Calculated properties

[DFT (r2SCAN)] amorphous Ga-Zn oxide (Ga:Zn = 5:1), O atom (neighbours Ga at 1.78 Å (which has 4 O), Zn at 1.95 Å (5 O), Zn at 1.97 Å (4 O); 3.54 Å from the defect) at an O vacancy (charge 0; the missing O was bonded to 3 Ga and 1 Zn; nearest metals Ga at 1.6 Å, Ga at 1.8 Å, Ga at 2.1 Å, Zn at 2.7 Å and Ga at 3.5 Å) (remark: not checked against measurements; a learned potential made the glass; with the core hole its sign may differ): O 1s binding energy shift in the initial-state approximation, relative to the O mean in the pristine film = -0.82 eV, change in the atom's initial-state O 1s binding energy on introducing the defect = -0.38 eV
[PBEsol at r2SCAN's lattice] monoclinic ZrO2 (P21/c), C on O's site next to N on O's site, charge +2, at a 3-fold site of O, C1 symmetry: C–N bond length at the defect = 1.237 Å
[DD-r2SCAN] 3C-GaP, Pt_{Ga}, spin-polarized, total moment 2 μB at charge state +1 and 3 μB at charge state 0 (remark: the spin is unsure; such values missed their lab check): reorganisation energy λ for q = +1, starting at the q = 0 equilibrium geometry = 0.11 eV, S_HR in charge state +1, from the geometry of charge state 0 = 5.4, effective vibrational energy ħΩ of the charge +1 state along the +1/0 configuration coordinate = 18 meV, reorganisation energy λ for q = 0, starting at the q = +1 equilibrium geometry = 0.13 eV, S_HR in charge state 0, from the geometry of charge state +1 = 5.8, effective vibrational energy ħΩ of the charge 0 state along the +1/0 configuration coordinate = 19 meV
[DFT (r2SCAN)] amorphous indium gallium zinc oxide with an atomic ratio of In:Ga:Zn = 4:1:1, Zn atom (bonded to 4 O; 2.12 Å from the defect) at an O vacancy holding one H (charge +1; as H on metal; the missing O was bonded to 2 In, 1 Ga and 1 Zn; nearest metals Ga at 1.6 Å, Zn at 2.1 Å, In at 2.4 Å, In at 2.5 Å and Ga at 3.2 Å) (remark: such values missed their lab check; a learned potential made the glass): nuclear quadrupole coupling constant C_Q of ⁶⁷Zn = -29.5 MHz, electric field gradient asymmetry parameter = 0.89
[r2SCAN+rVV10] zinc blende GaN with Li on 12.5% of the cation sites and Hf on 25% of the cation sites, stress-free, one quasi-random Ga30Hf12Li6N48 cell (remark: not checked against measurements): relative energy (wurtzite phase = 0) = 101.2 meV per formula unit
[G0W0@ωB97X-D3(BJ)//ωB97X-D3(BJ)] gaseous AsH2(SMe), name: (methanethiolato)arsine: ionization energy of occupied level 1, counted from the highest, degenerate levels grouped = 9.2 eV, ionization energy of occupied level 2, counted from the highest, degenerate levels grouped = 10.1 eV, ionization energy of occupied level 3, counted from the highest, degenerate levels grouped = 11.1 eV, ionization energy of occupied level 4, counted from the highest, degenerate levels grouped = 13.2 eV, ionization energy of occupied level 5, counted from the highest, degenerate levels grouped = 13.5 eV, ionization energy of occupied level 6, counted from the highest, degenerate levels grouped = 15.1 eV
[HSE06 on r2SCAN geometries] Si (Fd-3m), interstitial Zr at the Frank partial of interstitial type, Burgers vector 1/3⟨111⟩, line along ⟨110⟩, fault plane (111), core structure: 5/7 ring, with every atom fourfold, one defect per 15.4 Å of line (remark: the same calculation in r2SCAN missed its lab check): defect–dislocation interaction energy, attraction counted as positive, Fermi energy 0.19 eV above the valence band edge = 1.58 eV, defect–dislocation interaction energy, attraction counted as positive, Fermi energy 0.8 eV above the valence band edge = 1.88 eV
[RPBE//rev-vdW-DF2] reaction Pt(CH3)3(Cp)* → Pt(CH3)2(Cp)* + CH3* on Si-terminated PtSi(011) (axes b < a < c) precovered with 5.7 Cl per nm², slab area 1.58 × 10⁻¹⁴ cm² per cell (remark: the surface itself rearranges; it binds differently on the clean surface): ΔE_a,app (covered − clean), with gas-phase reference states = 1.28 eV
[DFT (r2SCAN)] an O vacancy with added 2 F near the interface of amorphous HfO2 on amorphous InGaZnO4, 2.0 Å into the amorphous InGaZnO4 from interface 2 (remark: one site in one model; a metastable level in HSE06; the glass itself may hold the carrier; the same calculation in HSE06 missed its lab check): E_t − E_v (+1/0), a-InGaZnO4 = 0.82 eV
[DFT (r2SCAN)] β-Ga2O3 (C2/m) with Lu on 1.67% of the Ga sites (6.3×10²⁰ cm⁻³), periodic array of neutral dopants, site beside 6 O, at the undoped r2SCAN lattice, no spin-orbit coupling (remark: not checked against measurements): relative conduction band velocity at E_F assuming one electron per dopant (doped over undoped, with the dopant-array band-folding correction) = 0.99, Bloch character of the unfolded conduction band at the filling level for one electron per dopant atom = 98 %, contribution of lutetium orbitals to the conduction band at the hypothetical Fermi surface for one electron per dopant = 0.4 %, host CB weight on the substitution site before doping (at E_F for one electron per dopant) = 0.9 %
[PBE0-D3(BJ)/SMD//B3LYP-D4] wet-etch step cleaving the Si-H bond of Si(GeH3)3-H (SiGe cluster model) with OH⁻ and N(CH3)4⁺ in water, 3 extra explicit H2O, [preassociated etchant] = 1 M, associative mechanism (remark: this method missed its lab check): reactant-complex free energy at 25 °C, referenced to the free reactants = 20.0 kJ mol⁻¹, Gibbs free energy change at 25 °C from the separated reactants to transition state 1 (Si-O bond-forming step) = 50.0 kJ mol⁻¹, free energy of the adduct intermediate relative to the isolated reactants at 25 °C = 29.1 kJ mol⁻¹, Gibbs free energy of TS2 (Si–H bond cleavage with H transfer) relative to the separated reactants at 25 °C = 76.9 kJ mol⁻¹, Gibbs free energy of the product complex relative to the separated reactants at 25 °C = -52.7 kJ mol⁻¹
[hybrid DFT (HSE06)] monoclinic HfO2 (P21/c, monoclinic), Pb_{Hf}, charge +1, spin 1/2, about C1 symmetry, nucleus: O with 2 Hf at 2.05 to 2.16 Å and 1 Pb at 2.10 Å, 2.85 Å from the atom with the most spin: ¹⁷O isotropic hyperfine coupling constant = -3.17 MHz, axial component of the ¹⁷O hyperfine tensor, (A∥ − A_iso)/2 = -4.30 MHz, e²qQ/h for ¹⁷O = -4.94 MHz, asymmetry parameter η = 0.42, local spin population from Voronoi analysis = 0.021 electrons, l = 0 projected spin population in the atom's PAW sphere = 0.001 electrons
[hybrid DFT (HSE06)] O vacancy with added H near the interface of SiO2 on the polar faces of 4H-SiC (model 3), in a-SiO2 0.8 Å from interface 1, the Si-face 4H-SiC(0001)/a-SiO2 interface (remark: one site in one model; its depth differs with its charge; not checked against measurements): binding energy of H relative to a free H atom (positive if bound), charge state 0 before and after binding = 1.30 eV, binding energy with respect to free atomic hydrogen for a Fermi level at the 4H-SiC conduction-band edge (positive means favourable) = 1.60 eV
[r2SCAN+rVV10//rev-vdW-DF2] Mo(CO)5* dissociation to Mo(CO)4* + CO* on Mo5Si3(110)-Si (remark: the same calculation in rev-vdW-DF2 missed its lab check; a ligand is bound by another atom than usual): energy barrier for the surface reaction from the adsorbed initial state = 0.81 eV
[r2SCAN ΔSCF on r2SCAN+rVV10 geometries] clean W(110), Hf atom (bonded to 4 N) of intact adsorbed Hf(NEtMe)4, surface coverage 0.67 nm⁻² (remark: not checked against measurements; less sure for a transition metal in a compound): core-level Hf 4f7/2 binding-energy shift (relative to Hf bonded to 4 N in gaseous Hf(NEtMe)4, after adding the adsorbate-free surface's work function) = -0.05 eV, initial-state part of the Hf 4f7/2 shift (relative to Hf bonded to 4 N in gaseous Hf(NEtMe)4, after adding the adsorbate-free surface's work function) = 2.31 eV, final-state (screening) part of the Hf 4f7/2 shift (relative to Hf bonded to 4 N in gaseous Hf(NEtMe)4, after adding the adsorbate-free surface's work function) = -2.36 eV
[HSE06 ΔSCF on r2SCAN+rVV10 geometries] α-cristobalite SiO2(101) surface with 4.9 single silanol groups per nm², O atom (in C9H17N2O3Ti; bonded to C and O) of the adsorbed product of the step O-Ti(C5H5)(NMe2)2* + O3 → O-Ti(NMe2)2(C5H5O3)* (earlier: TiCp(NMe2)3 binds at O-H and loses NMe2 as HNMe2), surface coverage 0.61 nm⁻² (remark: its lab check passed, but had no case like this; the product may have lower forms; less sure, as electrons probably drifted into a level that the hole pulls down): O 1s BE (vs. E_vac of the adsorbate-free surface, one-point calibration to experiment) = 539.35 eV, O 1s binding energy shift relative to the substrate peak = 1.40 eV
[ωB97X-D3(BJ)] gaseous W(CH3CH2O)Br4: electric dipole moment = 4.63 D
[r2SCAN+rVV10 on rescaled rev-vdW-DF2 geometries] S diffusion toward the bulk at the Ru(10-10) surface, 1.4 S/nm², surface → subsurface (2.15–4.3 Å), most stable sites (remark: not checked against measurements; the saddle leads to a state with a displaced host atom): overall barrier height excluding zero-point energy = 6.85 eV
[HSE06 on r2SCAN geometries] amorphous indium gallium zinc oxide with an atomic ratio of In:Ga:Zn = 3:1:1, Ga atom (bonded to 3 O; to 4 O without the defect; 3.12 Å from the defect) at interstitial H (charge -1; as a hydroxyl; nearest metals In at 2.7 Å, In at 2.7 Å, In at 2.7 Å, In at 2.8 Å and Ga at 3.1 Å) (remark: such values missed their lab check; a learned potential made the glass; metals trap two of the electrons, and in HSE06 such forms are almost never as stable as charge +1; includes a lasting rearrangement of the glass): ⁷¹Ga quadrupolar coupling constant C_Q = 21.6 MHz
[one-shot HSE06 on r2SCAN+rVV10 orbitals and geometries] a free-standing (-111) film of 6 cation layers cut from monoclinic (P21/c) ZrO2, with 2 H2O taken up on each face, doped with 2 La for Zr and 1 O vacancy per 44 Å² cell, dopants in the second cation layer (remark: not checked against measurements): energy of solution of lanthanum from hexagonal La2O3, forming monoclinic ZrO2 = 0.627 eV per La
[r2SCAN with a full core hole] amorphous In-Ga-Zn oxide (In:Ga:Zn = 1:4:1), O atom (neighbours Ga at 1.82 Å (which has 4 O), Ga at 1.88 Å (5 O), Zn at 2.06 Å (5 O)), defect-free, quenched sample 8, 1 eV broadening, energy scale calibrated to ZnO's measured peak (remark: such values missed their lab check; a learned potential made the glass): O K-edge onset energy (σ = 0.25 Mb) = 532.23 eV, normalized first moment of the O K-edge XAS spectrum over 528–548 eV = 538.80 eV, O K-edge XANES peak energy (peak 1 of 2) = 535.0 eV, O K-edge absorption peak energy (2nd of 2 peaks) = 538.1 eV
[optB88-vdW//rev-vdW-DF2] elementary step CH3CH* + * → CH2CH* + H* on Rh(100) (remark: not checked against measurements): Δ_rE for separately adsorbed species = -0.27 eV
[hybrid DFT (HSE06)] hexagonal GaN, Pt_{i}, charge +3, spin 1/2, about C1 symmetry, nucleus: Ga with 4 N at 1.89 to 1.99 Å and 1 Ga at 2.73 Å, 3.94 Å from the atom with the most spin (remark: this charge is never the stable one): local spin population from Voronoi analysis = 0.012 electrons, l = 0 projected spin population in the atom's PAW sphere = 0.001 electrons, local p-channel spin population (PAW-sphere projection) = 0.009 electrons, d contribution to the site's PAW-sphere spin magnetisation = 0.004 electrons
[r2SCAN with half a core hole] amorphous indium gallium zinc oxide with an atomic ratio of In:Ga:Zn = 1:3:2, O atom (of a hydroxyl; neighbours Ga at 1.91 Å (which has 5 O), Zn at 2.07 Å (5 O); H at 0.971 Å; 0.97 Å from the defect) at interstitial H (charge +1; as a hydroxyl; nearest metals Ga at 2.3 Å, Ga at 2.4 Å, Zn at 2.5 Å, Zn at 2.9 Å and Ga at 3.1 Å) (remark: such values missed their lab check; a learned potential made the glass; includes a lasting rearrangement of the glass): O K-edge NEXAFS onset shift referenced to the same atom without the defect = 2.08 eV, O K-edge XANES centroid shift (same atom, with defect minus without) = 1.47 eV
[HSE06 on r2SCAN+rVV10 geometries] Y/Mo co-substituted Pca2₁ HfO2 (Y on 12.5% of cation sites, Mo on 6.25% of cation sites), zero stress, one Hf26Y4Mo2O64 SQS supercell, coherent switching, oxygen moving across the cation planes, Pbcm pathway (remark: not checked against measurements): barrier height for polarization switching = 213.3 meV per formula unit
[RPBE//rev-vdW-DF2] Mo(N(CH3)2)4 on Mo(321) with 10.8 H atoms per nm² preadsorbed, slab area 1.67 × 10⁻¹⁴ cm² per cell (remark: the same calculation in rev-vdW-DF2 missed its lab check on clean surfaces): binding energy to the surface (negative if bound) = 0.42 eV
[LAK on r2SCAN geometries] GaAlAs2 (P-4m2) doped with silicon to 6.8×10²⁰ cm⁻³ (6.25% of the gallium sites), atomically ordered alloy, neutral dopants on a regular lattice, r2SCAN cell of the dopant-free crystal, SOC off (remark: not checked against measurements): Γ-valley offset from the conduction band edge in the undoped material = 0.143 eV, doping-induced change in the conduction valley offset E_Γ − E_c = 0.009 eV, Γ→M conduction valley energy at fraction 0.94 relative to the conduction band edge (undoped host) = 0.248 eV, variation with doping of E_c − E_CBM for the valley at 0.94 of the way from Γ to M = 0.036 eV
[RPBE] an O vacancy near the interface of SiO2 on relaxed Si0.5Ge0.5(001), 0.1 Å into the Si0.5Ge0.5 from interface 1, total charge 0, reaction: Si-Si + H2 → Si-H + H-Si (remark: one path at one site in one model; the reactants have a lower arrangement; not checked against measurements): barrier for the forward reaction = 1.46 eV, ΔE_rxn = -0.15 eV
[r2SCAN with HSE06 band edges] wurtzite BeO, Pb_{Be} (remark: spin-orbit coupling matters here, and is left out; an unsure finite-size correction; the host's gap may be too narrow): (1+/2+) level relative to the valence band maximum = 2.92 eV, (1+/2+) level's depth below the conduction band minimum = 6.65 eV
[r2SCAN on HSE06 geometries] Si2N2O (Cmc21, orthorhombic), Mn_{Si}, charge -1, spin 2, about C1 symmetry, nucleus: Si with 1 O at 1.62 Å and 3 N at 1.68 to 1.74 Å, 3.01 Å from the atom with the most spin (remark: the isotropic part lacks core polarization): Fermi-contact hyperfine coupling a for silicon-29 = -8.12 MHz, A_dip(²⁹Si) (A∥ = A_iso + 2A_dip) = -0.72 MHz
[r2SCAN+rVV10//rev-vdW-DF2] SiCl3OCH3 adsorbed on Si-terminated ZrSi2(021) (axes c < a < b) (remark: the same calculation in rev-vdW-DF2 missed its lab check on binding energies; an adsorbed state has a lower form, perhaps behind a barrier): harmonic-oscillator adsorption free energy at 10 Pa, 200 °C = 0.82 eV, harmonic-oscillator adsorption free energy at 10 Pa, 300 °C = 1.07 eV, harmonic-oscillator adsorption free energy at 10 Pa, 400 °C = 1.33 eV
[DFT (r2SCAN)] GaAs (F-43m, cubic), ordered substitutional alloy with Te occupying 1/8 of the As sites, cell formula Ga8As7Te, SG F-43m, charge 0, tensile axis [111], other σ_ij = 0: volumetric strain at a tensile strain of 15% = 9.9 %, volumetric strain at a tensile strain of 16.2% = 11.0 %, volumetric strain at a tensile strain of 17.5% = 12.3 %